We ran r²SCAN+D4 on triclinic Ge8SSe7 (P-1) and found that its a-axis lattice thermal conductivity at 300 K (r2SCAN, phonon BTE) is 6.00 W m-1 K-1, its lattice contribution to the thermal conductivity along b at 300 K (Boltzmann transport, r2SCAN meta-GGA) is 5.97 W m-1 K-1, its phonon thermal conductivity along the c axis at 300 K from r2SCAN Boltzmann transport calculations is 2.07 W m-1 K-1, its fractional four-phonon contribution to the inverse lifetime of heat-carrying phonons at 300 K from Boltzmann transport theory at the r2SCAN level is 9.0 %, its r2SCAN BTE mean free path Λ50 at 50% thermal conductivity accumulation at 300 K is 38.1 nm and its mean κ_lat at 300 K with no phonon–isotope scattering (r2SCAN phonon BTE) is 4.05 W m-1 K-1.
We ran r²SCAN+rVV10 on orthorhombic K2Te2Zn (Ibam) and found that its a-axis lattice thermal conductivity at 300 K (r2SCAN, phonon BTE) is 0.96 W m-1 K-1, its lattice contribution to the thermal conductivity along b at 300 K (Boltzmann transport, r2SCAN meta-GGA) is 0.76 W m-1 K-1, its phonon thermal conductivity along the c axis at 300 K from r2SCAN Boltzmann transport calculations is 1.63 W m-1 K-1, its r2SCAN BTE mean free path Λ50 at 50% thermal conductivity accumulation at 300 K is 18.8 nm, its mean κ_lat at 300 K with no phonon–isotope scattering (r2SCAN phonon BTE) is 1.12 W m-1 K-1 and its fractional four-phonon contribution to the inverse lifetime of heat-carrying phonons at 300 K from Boltzmann transport theory at the r2SCAN level is 9.2 %.
When orthorhombic lanthanum ferrite is calculated with r²SCAN (remark: without scattering by spins), the a-axis lattice thermal conductivity at 300 K (r2SCAN, phonon BTE) is 3.88 W m-1 K-1, the lattice contribution to the thermal conductivity along b at 300 K (Boltzmann transport, r2SCAN meta-GGA) is 4.29 W m-1 K-1, the phonon thermal conductivity along the c axis at 300 K from r2SCAN Boltzmann transport calculations is 4.88 W m-1 K-1, the mean κ_lat at 300 K with no phonon–isotope scattering (r2SCAN phonon BTE) is 4.36 W m-1 K-1 and the largest eigenvalue of κ_lat (r2SCAN, phonon BTE, T = 300 K) is 4.88 W m-1 K-1.
We ran r²SCAN+rVV10 on rhombohedral Mg4Se5Zn (R3m) and found that its a-axis lattice thermal conductivity at 300 K (r2SCAN, phonon BTE) is 15.03 W m-1 K-1, its lattice contribution to the thermal conductivity along b at 300 K (Boltzmann transport, r2SCAN meta-GGA) is 15.03 W m-1 K-1, its phonon thermal conductivity along the c axis at 300 K from r2SCAN Boltzmann transport calculations is 10.80 W m-1 K-1, its r2SCAN BTE mean free path Λ50 at 50% thermal conductivity accumulation at 300 K is 69.7 nm, its mean κ_lat at 300 K with no phonon–isotope scattering (r2SCAN phonon BTE) is 14.57 W m-1 K-1 and its fractional four-phonon contribution to the inverse lifetime of heat-carrying phonons at 300 K from Boltzmann transport theory at the r2SCAN level is 16.3 %.
When CuHg2AlS4 (I-4) is calculated with r²SCAN, the a-axis lattice thermal conductivity at 300 K (r2SCAN, phonon BTE) is 0.85 W m-1 K-1, the lattice contribution to the thermal conductivity along b at 300 K (Boltzmann transport, r2SCAN meta-GGA) is 0.85 W m-1 K-1, the phonon thermal conductivity along the c axis at 300 K from r2SCAN Boltzmann transport calculations is 0.87 W m-1 K-1, the r2SCAN BTE mean free path Λ50 at 50% thermal conductivity accumulation at 300 K is 37.1 nm, the mean κ_lat at 300 K with no phonon–isotope scattering (r2SCAN phonon BTE) is 0.86 W m-1 K-1 and the fractional four-phonon contribution to the inverse lifetime of heat-carrying phonons at 300 K from Boltzmann transport theory at the r2SCAN level is 40.1 %.
We ran r²SCAN on rhombohedral barium metasilicate (R-3m) and found that its a-axis lattice thermal conductivity at 300 K (r2SCAN, phonon BTE) is 3.32 W m-1 K-1, its lattice contribution to the thermal conductivity along b at 300 K (Boltzmann transport, r2SCAN meta-GGA) is 3.32 W m-1 K-1, its phonon thermal conductivity along the c axis at 300 K from r2SCAN Boltzmann transport calculations is 5.87 W m-1 K-1, its r2SCAN BTE mean free path Λ50 at 50% thermal conductivity accumulation at 300 K is 26.3 nm, its mean κ_lat at 300 K with no phonon–isotope scattering (r2SCAN phonon BTE) is 4.18 W m-1 K-1 and its fractional four-phonon contribution to the inverse lifetime of heat-carrying phonons at 300 K from Boltzmann transport theory at the r2SCAN level is 5.9 %.
In experiments on SrY2O4 (Pnma), the thermal conductivity is 7.6 W/(m K) (polycrystal, 300 K, 98.8% dense, laser flash). We ran r²SCAN on CaFe2O4-type strontium yttrium oxide and found that its a-axis lattice thermal conductivity at 300 K (r2SCAN, phonon BTE) is 3.09 W m-1 K-1, its lattice contribution to the thermal conductivity along b at 300 K (Boltzmann transport, r2SCAN meta-GGA) is 7.18 W m-1 K-1, its phonon thermal conductivity along the c axis at 300 K from r2SCAN Boltzmann transport calculations is 2.91 W m-1 K-1, its r2SCAN BTE mean free path Λ50 at 50% thermal conductivity accumulation at 300 K is 18.9 nm, its mean κ_lat at 300 K with no phonon–isotope scattering (r2SCAN phonon BTE) is 4.40 W m-1 K-1 and its fractional four-phonon contribution to the inverse lifetime of heat-carrying phonons at 300 K from Boltzmann transport theory at the r2SCAN level is 10.9 %.
When ilmenite-type LiAsO3 (R-3) is calculated with r²SCAN+rVV10, the a-axis lattice thermal conductivity at 300 K (r2SCAN, phonon BTE) is 29.26 W m-1 K-1, the lattice contribution to the thermal conductivity along b at 300 K (Boltzmann transport, r2SCAN meta-GGA) is 29.26 W m-1 K-1, the phonon thermal conductivity along the c axis at 300 K from r2SCAN Boltzmann transport calculations is 8.15 W m-1 K-1, the r2SCAN BTE mean free path Λ50 at 50% thermal conductivity accumulation at 300 K is 55.8 nm, the mean κ_lat at 300 K with no phonon–isotope scattering (r2SCAN phonon BTE) is 22.34 W m-1 K-1 and the fractional four-phonon contribution to the inverse lifetime of heat-carrying phonons at 300 K from Boltzmann transport theory at the r2SCAN level is 6.3 %.
When Ba2CdSe3 (Pnma) is calculated with r²SCAN+rVV10, the a-axis lattice thermal conductivity at 300 K (r2SCAN, phonon BTE) is 1.23 W m-1 K-1, the lattice contribution to the thermal conductivity along b at 300 K (Boltzmann transport, r2SCAN meta-GGA) is 1.94 W m-1 K-1, the phonon thermal conductivity along the c axis at 300 K from r2SCAN Boltzmann transport calculations is 1.08 W m-1 K-1, the r2SCAN BTE mean free path Λ50 at 50% thermal conductivity accumulation at 300 K is 21.0 nm, the mean κ_lat at 300 K with no phonon–isotope scattering (r2SCAN phonon BTE) is 1.43 W m-1 K-1 and the fractional four-phonon contribution to the inverse lifetime of heat-carrying phonons at 300 K from Boltzmann transport theory at the r2SCAN level is 7.5 %.
We ran r²SCAN on orthorhombic InNaSn2 (P212121) and found that its a-axis lattice thermal conductivity at 300 K (r2SCAN, phonon BTE) is 1.05 W m-1 K-1, its lattice contribution to the thermal conductivity along b at 300 K (Boltzmann transport, r2SCAN meta-GGA) is 0.74 W m-1 K-1, its phonon thermal conductivity along the c axis at 300 K from r2SCAN Boltzmann transport calculations is 0.78 W m-1 K-1, its r2SCAN BTE mean free path Λ50 at 50% thermal conductivity accumulation at 300 K is 26.7 nm, its mean κ_lat at 300 K with no phonon–isotope scattering (r2SCAN phonon BTE) is 0.86 W m-1 K-1 and its fractional four-phonon contribution to the inverse lifetime of heat-carrying phonons at 300 K from Boltzmann transport theory at the r2SCAN level is 12.6 %.
When tetragonal BeHgTe2 (I-42d) is calculated with r²SCAN, the a-axis lattice thermal conductivity at 300 K (r2SCAN, phonon BTE) is 1.72 W m-1 K-1, the lattice contribution to the thermal conductivity along b at 300 K (Boltzmann transport, r2SCAN meta-GGA) is 1.72 W m-1 K-1, the phonon thermal conductivity along the c axis at 300 K from r2SCAN Boltzmann transport calculations is 1.47 W m-1 K-1, the r2SCAN BTE mean free path Λ50 at 50% thermal conductivity accumulation at 300 K is 125.6 nm, the mean κ_lat at 300 K with no phonon–isotope scattering (r2SCAN phonon BTE) is 1.64 W m-1 K-1 and the fractional four-phonon contribution to the inverse lifetime of heat-carrying phonons at 300 K from Boltzmann transport theory at the r2SCAN level is 24.0 %.
When orthorhombic CeS7Sr3 (Imm2) is calculated with r²SCAN+rVV10, the a-axis lattice thermal conductivity at 300 K (r2SCAN, phonon BTE) is 3.15 W m-1 K-1, the lattice contribution to the thermal conductivity along b at 300 K (Boltzmann transport, r2SCAN meta-GGA) is 2.76 W m-1 K-1, the phonon thermal conductivity along the c axis at 300 K from r2SCAN Boltzmann transport calculations is 2.31 W m-1 K-1, the r2SCAN BTE mean free path Λ50 at 50% thermal conductivity accumulation at 300 K is 32.4 nm, the mean κ_lat at 300 K with no phonon–isotope scattering (r2SCAN phonon BTE) is 2.75 W m-1 K-1 and the fractional four-phonon contribution to the inverse lifetime of heat-carrying phonons at 300 K from Boltzmann transport theory at the r2SCAN level is 6.3 %.